We ran PET-MAD-S 1.6 (machine-learned potential) on In4HgSeTe2 (space group P2/m) and found that its ΔHf is -0.34 eV/atom.